Simulation summary

Compound	Case	Method	Remark	Phosphorus 2p3/2 core-electron binding energy shift (ΔCEBE) from P bonded to 3 H in gaseous PH3 [eV]	P 2p3/2 BE shift, initial-state part (reference: P bonded to 3 H in gas-phase PH3) [eV]	Final-state relaxation contribution to the P 2p3/2 chemical shift from phosphorus bonded to 3 hydrogen atoms in the free PH3 molecule [eV]
fluorinated (001) surface of monoclinic HfO2 with a bridging F coverage of 7.6 nm⁻²	P atom (bonded to 3 H, and to Hf of the surface) of intact adsorbed PH3, coverage 0.95 per nm²	r2SCAN ΔSCF on r2SCAN+rVV10 geometries	not checked against measurements; one of several forms of this termination; the surface is metastable, as it has a lower form	0.13	1.64	-1.51